DFT results

Calculations on an O vacancy with 2 N in place of 2 O beside it near the interface of monoclinic HfO2(001) on amorphous SiO2 (0.2 Å from interface 1 in m-HfO₂) with HSE06 (remark: one site in one model; a metastable level; the defect moves or rebonds away from this site; includes a wider rearrangement of the stack; this method missed its lab check) yield a Fermi level above the monoclinic HfO₂ VBM at which charge states +1 and 0 have equal formation energy of 2.43 eV, a Fermi level above the monoclinic HfO₂ VBM at which charge states 0 and -1 have equal formation energy of 5.44 eV and a Fermi level above the monoclinic HfO₂ VBM at which charge states -1 and -2 have equal formation energy of 4.12 eV.